{"formula": "9R-barium manganese trioxide", "sg": "No. 166", "xc": "r2SCAN+U, quasi-harmonic to first order", "α_V/3 (300 K, r2SCAN+U) [×10⁻⁶ K⁻¹]": 10.9, "linear expansion coefficient α averaged over 300–1000 K using r2SCAN with a Hubbard U correction [×10⁻⁶ K⁻¹]": 12.3, "mode-averaged Gruneisen parameter ⟨γ⟩ at room temperature calculated with r²SCAN+U": 1.49, "αK_T at room temperature from r²SCAN+U [MPa/K]": 3.71}